Calculated properties

Ga₂Au₄CuY (R3̄m)
functional: r2SCAN meta-GGA
average QTAIM charge of Y: 1.86 e
average QTAIM charge of Cu: 0.35 e
average QTAIM charge of Au: -0.83 e
average QTAIM charge of Ga: 0.55 e

ZnAl₂Se₄O₁₂ (Pc)
functional: r2SCAN meta-GGA
average QTAIM charge of Zn: 1.40 e
average QTAIM charge of Al: 2.61 e
average QTAIM charge of Se: 2.15 e
average QTAIM charge of O: -1.27 e

SnBa₂SbS₅ (Cmc2₁)
functional: r2SCAN+rVV10
average QTAIM charge of Ba: 1.51 e
average QTAIM charge of Sn: 1.29 e
average QTAIM charge of Sb: 1.15 e
average QTAIM charge of S: -1.09 e

NiCu₂SiS₄ (Fmm2)
functional: r2SCAN meta-GGA
average QTAIM charge of Cu: 0.56 e
average QTAIM charge of Ni: 0.78 e
average QTAIM charge of Si: 2.61 e
average QTAIM charge of S: -1.13 e

TaYGe (I4/mmm)
functional: r2SCAN meta-GGA
average QTAIM charge of Y: 1.52 e
average QTAIM charge of Ta: 0.35 e
average QTAIM charge of Ge: -1.87 e

spinel Co₂ZnO₄
functional: r2SCAN+U
average QTAIM charge of Zn: 1.34 e
average QTAIM charge of Co: 1.51 e
average QTAIM charge of O: -1.09 e

InAu₂Sr₅ (I4/mcm)
functional: r2SCAN meta-GGA
average QTAIM charge of Sr: 1.22 e
average QTAIM charge of Au: -1.72 e
average QTAIM charge of In: -2.62 e

TcBr₄ (Pbca)
functional: r2SCAN+rVV10
average QTAIM charge of Tc: 1.37 e
average QTAIM charge of Br: -0.34 e

TaU₂Na₃N₆ (C2/m)
functional: r2SCAN meta-GGA
average QTAIM charge of Na: 0.85 e
average QTAIM charge of U: 2.36 e
average QTAIM charge of Ta: 2.55 e
average QTAIM charge of N: -1.63 e

PuCeH₂Cl₄ (P6̄m2)
functional: r2SCAN+rVV10
average QTAIM charge of Ce: 1.96 e
average QTAIM charge of Pu: 1.93 e
average QTAIM charge of H: -0.57 e
average QTAIM charge of Cl: -0.69 e

AuAg₂Ca₈ (C2/m)
functional: r2SCAN meta-GGA
average QTAIM charge of Ca: 0.93 e
average QTAIM charge of Ag: -2.59 e
average QTAIM charge of Au: -2.27 e

CuPd₄Fe₃ (I4/mmm)
functional: r2SCAN meta-GGA
average QTAIM charge of Fe: 0.65 e
average QTAIM charge of Pd: -0.52 e
average QTAIM charge of Cu: 0.11 e

ZnPtMgY (F4̄3m)
functional: r2SCAN meta-GGA
average QTAIM charge of Y: 1.65 e
average QTAIM charge of Mg: 1.55 e
average QTAIM charge of Pt: -2.35 e
average QTAIM charge of Zn: -0.85 e

Ti₅Si₃N (P6₃/mcm)
functional: r2SCAN meta-GGA
average QTAIM charge of Ti: 1.33 e
average QTAIM charge of Si: -1.65 e
average QTAIM charge of N: -1.72 e

Mo₃WTe₂Se₆ (P3m1)
functional: r2SCAN+rVV10
average QTAIM charge of W: 1.19 e
average QTAIM charge of Mo: 0.92 e
average QTAIM charge of Te: -0.29 e
average QTAIM charge of Se: -0.56 e

C17H16N2 (P-1)
functional: r2SCAN+rVV10
average QTAIM charge of C: 0.10 e
average QTAIM charge of H: 0.05 e
average QTAIM charge of N: -1.24 e